Computed values

r2SCANh gives Ca3Mg6SbP2As3 in P31m a mixing energy relative to CaMg2PAs and CaMg2SbAs in the P3m1 structure of 5.350 meV per atom.